Calculated properties

formula & case & theory & remark & result \\
\hline
gaseous IrF(CO)3 & name: tricarbonylfluoroiridium & CCSD(T)//ωB97X-D3(BJ) & not checked against measurements & vertical ionization energy 9.31 eV; adiabatic ionization energy 9.17 eV; vertical electron affinity 1.08 eV; adiabatic electron affinity 1.34 eV; anion vertical detachment energy 1.43 eV \\
gaseous Ti(CH2tBu)Cl3 & name: trichloro(neopentyl)titanium & PBE0-D3(BJ)//ωB97X-D3(BJ) & not checked against measurements & vertical ionization energy 9.64 eV; vertical electron affinity 1.76 eV; adiabatic electron affinity 2.26 eV; anion vertical detachment energy 2.66 eV \\
gaseous Ti(SiH3)(NMe2)3 & name: tris(dimethylamido)(silyl)titanium & B2GP-PLYP-D3(BJ)//ωB97X-D3(BJ) & not checked against measurements & vertical ionization energy 7.71 eV; adiabatic ionization energy (the cation is rearranged) 6.12 eV; adiabatic electron affinity 0.49 eV; anion vertical detachment energy 1.08 eV \\
gaseous FeF(CO)3 & name: tricarbonylfluoroiron & CCSD(T)//ωB97X-D3(BJ) & not checked against measurements; a ground state's spin is unsure & vertical ionization energy 8.03 eV; vertical electron affinity 1.71 eV; adiabatic electron affinity 2.54 eV \\
gaseous PdBr2 & name: palladium dibromide & r²SCAN-D4//ωB97X-D3(BJ) & not checked against measurements; this method's vertical and adiabatic electronic energies are in an impossible order, so at least one is poor & vertical ionization energy 9.33 eV; adiabatic ionization energy (the cation is rearranged) 9.57 eV \\
gaseous B(iPr)3 & name: triisopropylborane & PBE0-D3(BJ)//ωB97X-D3(BJ) & - & vertical ionization energy 9.12 eV; adiabatic ionization energy 8.37 eV \\
gaseous Sc(OMe)3 & name: trimethoxoscandium & CCSD(T)//ωB97X-D3(BJ) & not checked against measurements & vertical ionization energy 9.55 eV; adiabatic ionization energy 9.07 eV; adiabatic electron affinity 0.28 eV; anion vertical detachment energy 0.51 eV \\
gaseous NbF5(OMe2) & name: (dimethyl ether)pentafluoroniobium & PBE0-D3(BJ)//ωB97X-D3(BJ) & not checked against measurements & vertical ionization energy 11.53 eV; adiabatic ionization energy (the cation is in loosely held pieces) 10.14 eV; vertical electron affinity 0.59 eV; adiabatic electron affinity 1.35 eV; anion vertical detachment energy 2.13 eV \\
gaseous Pt(OH)(Me-amd) & name: (N,N'-dimethylacetamidinato)(hydroxo)platinum & ωB97M-V//ωB97X-D3(BJ) & not checked against measurements & vertical ionization energy 7.76 eV; adiabatic ionization energy 7.44 eV; vertical electron affinity 0.01 eV; adiabatic electron affinity (the anion is rearranged) 1.73 eV \\
gaseous Co(acac)3 & name: tris(acetylacetonato)cobalt & r²SCAN-D4//ωB97X-D3(BJ) & not checked against measurements; this method's vertical and adiabatic electronic energies are in an impossible order, so at least one is poor & vertical ionization energy 7.03 eV; adiabatic ionization energy 7.14 eV \\
gaseous Ga(NH2)(NHtBu)2 & name: amidobis(tert-butylamido)gallium & r²SCAN-D4//ωB97X-D3(BJ) & this method's mean absolute error is over its lab check's limit & vertical ionization energy 7.37 eV \\
gaseous Ge(Me-amd)2 & name: bis(N,N'-dimethylacetamidinato)germanium & ωB97M-V//ωB97X-D3(BJ) & not checked against measurements & vertical ionization energy 7.17 eV; adiabatic ionization energy 6.38 eV \\
gaseous Ti(NEt2)4 & name: tetrakis(diethylamido)titanium & B2GP-PLYP-D3(BJ)//ωB97X-D3(BJ) & not checked against measurements & vertical ionization energy 7.07 eV; adiabatic ionization energy 6.55 eV; adiabatic electron affinity 0.24 eV; anion vertical detachment energy 0.66 eV \\
gaseous Sc(NMe2)2(OH) & name: bis(dimethylamido)(hydroxo)scandium & r²SCAN-D4//ωB97X-D3(BJ) & not checked against measurements & vertical ionization energy 7.07 eV; adiabatic ionization energy 6.93 eV; adiabatic electron affinity 0.36 eV; anion vertical detachment energy 0.57 eV \\
gaseous Te(NH2)(OtBu) & name: amido(tert-butoxo)tellurium & ωB97M-V//ωB97X-D3(BJ) & not checked against measurements & vertical ionization energy 8.00 eV; adiabatic ionization energy 7.60 eV; adiabatic electron affinity 0.64 eV \\
gaseous Ru(acac)2(cod) & name: bis(acetylacetonato)(1,5-cyclooctadiene)ruthenium & ωB97M-V//ωB97X-D3(BJ) & not checked against measurements & vertical ionization energy 6.86 eV; adiabatic ionization energy 6.43 eV; adiabatic electron affinity 0.78 eV; anion vertical detachment energy 2.26 eV \\